Simulation summary

* HNEtMe adsorbed on bare CoSi2(111), ending in a Si-Co-Si trilayer, coverage 0.91 per nm², intact: vdW-DF2 shortest interfacial N-Si bond, adsorbate N to substrate Si 2.10 Å